Simulation summary

Calculations on a surface N atom (bonded to Si, and to W of the adsorbate; accepting an H bond from N; level with the adsorbate-free surface's top heavy atom) beside the adsorbed product of the step N-WCl4* + N2H4 → N-WCl3(NHNH2)* + HCl (earlier: WCl5 binds at N-H and loses Cl as HCl) on Si3N4(0001) (β phase, NH2: 6.0 nm⁻², NH: 6.0 nm⁻²) (coverage = 0.67/nm2) with r2SCAN+rVV10 (remark: the product may have lower forms) yield a N-Si bond distance of 1.73 Å, a N–W bond length to the adsorbate of 1.78 Å and a length of the hydrogen bond accepted from nitrogen, measured between H and the acceptor of 1.76 Å.